Compound & Symmetry & Case & Functional & Remark & Result \\
\hline
MoO$_2$(CH$_3$)I on Mo(111) & - & - & rev-vdW-DF2 & - & net Bader charge of the adsorbate -1.98 e; work function change upon adsorption at one adsorbate per 1.2 nm² 0.01 eV; highest harmonic wavenumber of the adsorbate 2782 cm^-1 \\
Mo(N(CH3)2)(NH3) adsorbed on Mo/N-terminated β-Mo2N(001) & - & - & rev-vdW-DF2 & - & minimum Mo(ads)-Mo(surf) bond distance 2.27 Å; shortest interfacial N–Mo bond, adsorbate N to surface Mo 2.19 Å; largest Mo-N bond length inside the adsorbate 2.25 Å; largest C-N bond length inside the adsorbate 1.48 Å \\
OH-terminated amorphous Al$_2$O$_3$ (7.2 OH nm⁻²) & - & MoCl5 adsorbed on a full inhibitor layer of methanesulfonic acid (bound by MeSO3H + OH* → CH3SO3* + H2O; 3.6 per nm²), less one molecule per cell,, 1.11 nm² periodic slab, gas held at 10 Pa & transition-state theory on HSE06-D3(BJ)//r²SCAN+rVV10 & not checked against measurements; one patch of a glass that a learned potential made; the adsorbed precursor has a lower state, perhaps behind a barrier; the slab has a lower form; with estimated vibrations & base-10 logarithm of the equilibrium fractional coverage of the intact adsorbate at 400 °C, without reactions -4.8 \\
interstitial H in non-crystalline In-Ga oxide of metal ratio In:Ga = 2:1 & - & avg. over sites & DFT-r2SCAN & a learned potential made the glass; not checked against measurements; the RPA puts such levels lower in energy & E$_{CBM}$ − ε(+1/-1) (hydride only for q = -1) -1.29 eV \\
low-density non-crystalline InGaZnO$_4$ (mass density 4.75 g/cm³) & - & In atom (bonded to 5 O; 3.65 Å from the defect) at interstitial H (charge +1; as a hydroxyl; nearest metals Ga at 2.6 Å, In at 2.8 Å, Ga at 2.9 Å, Zn at 3.0 Å and Zn at 3.4 Å) & DFT-r2SCAN & not checked against measurements; a learned potential made the glass; without the cell's charged background, about 0.2 eV higher per unit of positive charge; with the core hole its sign may differ & initial-state In 1s binding energy relative to the average for indium in the defect-free film -0.19 eV; In 1s BE shift (initial state only, same atom, defective minus pristine) 0.10 eV \\
atomic O adsorbed on Al/Ni-terminated NiAl(110) precovered with 4.3 CO per nm² & - & A = 0.94 nm² & rev-vdW-DF2 & - & shortest interfacial O–Al bond, adsorbate O to surface Al 1.81 Å; shortest interfacial O–Ni bond, adsorbate O to surface Ni 2.02 Å \\
aqueous cleavage of the Hf-O bond of Hf(OH)3-OAl(OH)2(H2O) (a cluster model of doped or mixed HfO2) by HF with H3O⁺ & - & with 3 extra waters treated explicitly, 1 mol L⁻¹ preassembled etchant, metal first coordinates the incoming group & ωB97M-V/C-PCM//B3LYP-D4 & this method missed its lab check; the change with temperature is unreliable; the metal has fewer neighbors than in many solids, so may react far more easily than its film; the metal may hold too few waters; ωB97M-V's barriers on metals are below measured ones; forms with a further bridge, which can be much lower, were left out & log₁₀(k$_{TST}$/s⁻¹) per bond (80 °C, [preassociated etchant] = 1 M) 5.5 \\
tetragonal Pt$_3$Al & P4/mbm & - & r²SCAN+rVV10//rev-vdW-DF2 & not checked against measurements & harmonic formation free energy at 200 °C -0.718 eV atom⁻¹; harmonic formation free energy at 300 °C -0.716 eV atom⁻¹; harmonic formation free energy at 400 °C -0.714 eV atom⁻¹ \\
SiOCH, modeled as methylated amorphous SiO$_2$ with 2.8 Si-CH$_3$ and 1.4 OH per nm² & - & reaction Ru(tmm)(CO)3 → Ru(tmm)(CO)2* + CO (Ru(tmm)(CO)3 = tricarbonyl(trimethylenemethane)ruthenium) at a full inhibitor layer of butyl(dimethylamino)dimethylsilane (bound by SiMe2(nBu)(NMe2) + H* → SiC6H15* + C2H7N; 0.7 per nm²), 1.45 nm² periodic slab, gas held at 10 Pa & transition-state theory on ωB97M-V//r²SCAN+rVV10 & not checked against measurements; from a constrained structure, not a true saddle; one patch of a glass that a learned potential made; the slab may have a lower form; with estimated vibrations & activation energy for reaction out of the adsorbed state from the Arrhenius equation at 250 °C 1.74 eV; log10 of the first-order rate constant for reaction of the adsorbed species, in s⁻¹, at 250 °C -3.7; decadic logarithm of the reverse reaction rate constant, k in s⁻¹, at 250 °C 11.8; log10 of the reactive sticking probability at 250 °C -15.9 \\
the reaction Ni(CO)2* → Ni(CO)* + CO* on Si-terminated NiSi2(111) & - & - & harmonic transition-state theory on rev-vdW-DF2 & this method missed its lab check on barriers & log10 of the forward rate coefficient in s⁻¹ at 200 °C 4.8; log10 of the forward rate coefficient in s⁻¹ at 300 °C 6.2; log10 of the forward rate coefficient in s⁻¹ at 400 °C 7.1; log₁₀(k_−1/s⁻¹), reverse step, per site with θ = 1 for each reacting adsorbate, T = 300 °C 9.8 \\
Cl in place of one Co atom in the top plane of the Co/Si-terminated CoSi2(110) surface & - & Cl relaxes off the site & BEEF-vdW on rescaled rev-vdW-DF2 geometries & the same calculation in rev-vdW-DF2 missed its lab check on pure metals & ΔE$_{sub}$ for μ(Cl) = E(HCl gas) − ½ E(H$_2$ gas) and μ(Co) = E(FM solid Co) 0.25 eV; segregation energy E$_{seg}$ with respect to the same type of site at a depth of 3.8 Å (negative if this site is favoured) -3.79 eV \\
one Rh adatom on Rh(111) with substitutional Co at x = 0.25 in the first atomic layer & - & - & DFT-PBEsol & not checked against measurements; the program warned about an electronic state; the added element's arrangement is assumed & E$_d$ (hopping, easiest direction) 0.460 eV \\
Mo(CO)6 adsorbed on AlN(0001), with NH2 on three in four of the top Al atoms and NH3 on the rest & - & coverage 1.00 per nm², intact & r²SCAN+rVV10 & the slab has an unscreened polarization field & net Bader charge of the adsorbate -0.03 e; adsorption-induced change in vacuum level, ΔE$_{vac}$ 0.22 eV \\
gaseous HfF4(NHMe2) & - & name: (dimethylamine)tetrafluorohafnium & binary-encounter-Bethe (BEB) theory on Hartree-Fock orbitals with an ωB97M-V threshold & not checked against measurements; Hartree-Fock's electronic state may differ from DFT's & electron-impact ionization rate constant (Maxwellian EEDF, T$_e$ = 2 eV) 6.3e-17 m³/s; electron-impact ionization rate constant (Maxwellian EEDF, T$_e$ = 3 eV) 8.1e-16 m³/s; electron-impact ionization rate constant (Maxwellian EEDF, T$_e$ = 5 eV) 8.3e-15 m³/s; electron-impact ionization rate constant (Maxwellian EEDF, T$_e$ = 10 eV) 6.2e-14 m³/s \\
aluminium & Fm$\bar{3}$m & (111) cleavage through a layer of substitutional Li on Al sites, 3.63 Li atoms/nm² (1 per 4 primitive surface cells), charge-neutral supercell, cleaved between atomic layers 2.30 Å apart, Li on the relaxed cleavage surface & DFT-r2SCAN & - & E$_{vac}$ − E$_F$ (of the face with Li) 3.87 eV \\
decomposition SiF$_2$CH$_3$* → SiFCH$_3$* + F* over Ni-terminated δ-Ni$_2$Si(100), indexed with b < a < c & - & - & r²SCAN+rVV10//rev-vdW-DF2 & the same calculation in rev-vdW-DF2 missed its lab check & activation energy from the adsorbed reactant 1.04 eV \\
a 2-atom Cu cluster on bare rutile TiO2(110) & - & unreacted with the surface & rev-vdW-DF2 & the same calculation in r2SCAN+rVV10 missed its lab check; the heaped form may be barely stable, or a saddle; depends on the slab's thickness & energy of the heaped or upright form less the flat-lying form 1.02 eV \\
diamond cubic elemental silicon & Fd$\bar{3}$m & point defect Mo$_{Si}$, neutral defect with 2 unpaired electrons, concentration 1 × 10²⁰ cm⁻³ & HSE06 (partly with r²SCAN force constants) + T-matrix and Boltzmann transport & the same calculation in r2SCAN missed its lab check; leaves out scattering by the defect's spin or reorientation; from a small supercell, whose images affect the defect strongly & phonon thermal conductivity degradation (T = 300 K) 57 %; added lattice thermal resistivity Δ(1/κ$_L$) at 300 K 7.7 m K/kW \\
gaseous BCl(NH2)2 & - & name: diaminochloroborane & PBE0-D3(BJ)//ωB97X-D3(BJ) & - & vertical ionization potential 9.59 eV \\
product complex of the vapor-phase ligand redistribution TiCl$_4$ + AlH$_3$ → TiHCl$_3$ + AlH$_2$Cl & - & 2S+1 = 1 & ωB97M-V//ωB97X-D3(BJ) & not checked against measurements & relative enthalpy ΔH at 298 K (isolated reactants taken as zero) -99.7 kJ/mol \\
reaction CN* → C* + N* on N/Ti-terminated TiN(100) & - & - & rev-vdW-DF2 & not checked against measurements & energy of reaction with all species adsorbed separately 2.72 eV \\
amorphous In2O3 & - & In atom (bonded to 6 O; 3.69 Å from the defect) at interstitial H (charge -1; as a hydroxyl; nearest metals In at 2.7 Å, In at 2.9 Å, In at 2.9 Å, In at 3.0 Å and In at 3.2 Å) & LAK on r²SCAN geometries & such values missed their lab check, which had only other elements; a learned potential made the glass; the structure isn't a minimum in HSE06; it may ionize in a larger cell; metals trap two of the electrons, and in HSE06 such forms are almost never as stable as charge +1; includes a lasting rearrangement of the glass & C_Q (e²qQ/h) of ¹¹⁵In 310 MHz \\
clean (0001) facet of Ru & - & reaction Ru(dmbd)(CO)3 → Ru(dmbd)(CO)2* + CO* (Ru(dmbd)(CO)3 = tricarbonyl(2,3-dimethylbutadiene)ruthenium), 1.01 nm² periodic slab, gas held at 10 Pa & transition-state theory on optB88-vdW//r²SCAN+rVV10 & r2SCAN+rVV10 missed its lab check on sticking probabilities; an upper limit; no saddle was found & log10 of the reactive sticking probability at 250 °C 0.0 \\
gaseous Zn(NHMe)2 & - & name: bis(methylamido)zinc & ωB97M-V//ωB97X-D3(BJ) & not checked against measurements; the ion is at best metastable & adiabatic electron affinity E$_{ea}$ -0.24 eV; vertical photodetachment energy of the anion 0.82 eV \\
the aqueous oxidation of the Ge-Si bond of Ge(OH)3-SiH3 (a cluster model of SiGe) by HO2⁻ & - & 3 further explicit waters, etchant at 1 mol/L, multistep oxidation & ωB97M-V/C-PCM//B3LYP-D4 & this method missed its lab check; ωB97M-V's barriers for Ge and SiGe are far above those from measured etch rates & activation free energy at 25 °C (largest rise from the reactants or any earlier minimum) 84.8 kJ/mol; common logarithm of the transition-state theory (TST) rate per bond per second in 1 molar etchant at 25 °C -2.1 \\
SiHCH$_3$ on a ScSi(010) surface terminated by both Sc and Si atoms (indexed with c < a < b) & - & - & rev-vdW-DF2 & - & net Bader charge of the adsorbate -0.71 e; work function change upon adsorption at one adsorbate per 1.16 nm² 0.23 eV; highest harmonic wavenumber of the adsorbate 2985 cm^-1 \\
bare Cu(111) & - & Br atom (bonded to 3 Cu of the surface) of reacted BrF3 (split into Br (on Cu) and 3 × F (on Cu)), coverage 1.14 per nm² & r²SCAN ΔSCF on r²SCAN+rVV10 geometries & not checked against measurements; other products may be lower & bromine 3d5/2 core-electron binding energy shift (ΔCEBE) from Br bonded to 3 F in gaseous BrF$_3$, after addition of the work function of the surface without adsorbate -8.54 eV; initial-state component of the Br 3d5/2 XPS chemical shift with respect to Br coordinated by 3 F in gaseous BrF$_3$, after addition of the adsorbate-free substrate's work function -4.86 eV; screening contribution to the Br 3d5/2 binding energy shift with respect to Br bound to 3 F in gaseous BrF$_3$, with the work function of the adsorbate-free surface added -3.68 eV \\
reaction Cu(iPr-amd)* → Cu(CH3CH(CH2)NC(CH3)NCH(CH3)CH3)* + H* on Al-terminated θ-CuAl2(001) precovered with 3.8 CH3 per nm² & - & 1.83 nm² cell, iPr-amd: N,N'-diisopropylacetamidinate & harmonic transition-state theory on optB88-vdW//rev-vdW-DF2 & the same calculation in rev-vdW-DF2 missed its lab check on clean surfaces' barriers; the surface itself rearranges; the search may have missed a lower arrangement of the layer; may be too fast, as any rise to the separated fragments isn't counted & log10 γ (reaction probability per gas-phase collision with the surface, no blocking by the layer, 300 °C) 0.0 \\
LaCu$_2$ & P6/mmm & r2SCAN lattice parameters and atomic positions & DFT-r2SCAN & - & specific Sharvin conductance, (0001) plane 0.508 ×10¹⁵ S/m²; specific Sharvin conductance, (10$\bar{1}$0) plane 0.691 ×10¹⁵ S/m²; specific Sharvin conductance, (11$\bar{2}$0) plane 0.717 ×10¹⁵ S/m²; specific Sharvin conductance, (10$\bar{1}$1) plane 0.647 ×10¹⁵ S/m² \\
Ge-substituted rutile TiO$_2$ (1 Ge_Ti per 8-f.u. cell) & - & coherent (110) epilayer on MoO$_2$, Cm symmetry, axes referred to the ideal rutile cell, a ≤ b, monodomain, constant-strain response at 0 K & DFT-PBEsol & the same calculation in r2SCAN+rVV10 missed its lab check; for one orientation of the dopants; the cell is polar, so this may be a frozen ferroelectric's response; undoped rutile TiO2 comes out much too soft & large-signal out-of-plane permittivity over ±1 MV/cm 70.0; out-of-plane ΔP at 1 MV/cm 6.11 μC/cm²; energy-storage density W at 1 MV/cm normal to the film 3.02 J/cm³ \\
vacuum-separated ZrO$_2$ (110) slab containing 8 cation layers and constructed from the monoclinic structure (space group P21/c) & - & under -1.5% biaxial strain, clean surfaces & r²SCAN+rVV10 & not checked against measurements & layer-averaged cation Bader charge (cation layer 1 from the surface, mean of top and bottom) 2.59 e; layer-averaged cation Bader charge (cation layer 2 from the surface, mean of top and bottom) 2.65 e; layer-averaged cation Bader charge (cation layer 3 from the surface, mean of top and bottom) 2.67 e; layer-averaged cation Bader charge (cation layer 4 from the surface, mean of top and bottom) 2.67 e \\
amorphous Ta2O5 with 4.7 OH per nm² & - & tris(acetylacetonato)ruthenium adsorbed, 1.27 nm² cell & HSE06-D3(BJ)//r²SCAN+rVV10 & not checked against measurements; crowded by its periodic images; one patch of a glass that a learned potential made; the slab has a lower form & adsorption energy for molecular (undissociated) adsorption, negative if favorable -2.10 eV \\